First-principles data

compound, space group, functional, interlayer spacing in the crystal [angstrom], minimum interlayer atom–atom distance [angstrom]
CeCdCl6, C2/m, r2SCAN+rVV10, 5.48, 3.68
Ge2IrTe2Se2, C2/m, r2SCAN+rVV10, 7.77, 3.38
vanadium oxytrifluoride (VOF3), Pc, r2SCAN+rVV10, 4.52, 2.84
Ba4IrPt, C2/c, r2SCAN+rVV10, 8.91, 4.48